{"compound": "ordered PtGe0.5Sn0.5", "space_group": "Pmma", "method": "PBEsol", "calculated band gap [eV]": 0.00}
{"compound": "CdCr2O6V", "space_group": "R3", "system": "[11-20] axis strained uniaxially by +1%", "method": "HSEsol", "calculated band gap [eV]": 2.18}